DFT results

formula	symmetry	functional	lowest ω_opt(Γ) (< 0 if imaginary) [cm^-1]
Ti5VC2	#6	PET-OMat-S (machine-learned potential)	72.95